crystal	symmetry	system	measured	method	E_vac − EF [eV]
orthorhombic Ni2Ge	-	(0 1 0) face, slab thickness = 7.7 Å	-	DFT (PBE)	4.77
InC	P6_3/mmc	(0001) face, slab thickness = 5.0 Å	-	WC	4.49
W4Nb	Fmmm	(0 1 0) face, slab thickness = 4.5 Å	-	DFT (PBEsol)	4.67
hcp Zn	-	(10-10) face, slab thickness = 13.7 Å	Zn (P63/mmc): work function = 4.34 eV (approximate, surface-state dependent, photoelectric effect)	DFT (PBE)	4.21
PtCu4	R-3m	(10-11) surface, 9.1 Å film	-	revPBE	4.50
C	-	B substituting for C in a sheet, 1 in 32	-	DFT (PBEsol)	5.03
WSiGe	Cmmm	(0 1 0) face, slab thickness = 15.9 Å	-	DFT (PBE)	4.40
SrHfSbBi	R3m	(11-20) surface, 6.4 Å film	-	DFT (PBEsol)	3.60
FePt	R-3m	(11-20) surface, 8.1 Å film	-	DFT (PBEsol)	4.85
CrSiTe3	-	neutral Si-on-Cr antisite (Si_Cr) in a sheet, 30 atoms/cell	-	LDA+U	4.83
Rb2SbCl6	Fm-3m	(1 1 1) face, slab thickness = 11.7 Å	-	optB88-vdW	5.49
B19 IrW	-	(0 0 1) face, slab thickness = 19.4 Å	-	optB86b-vdW	5.29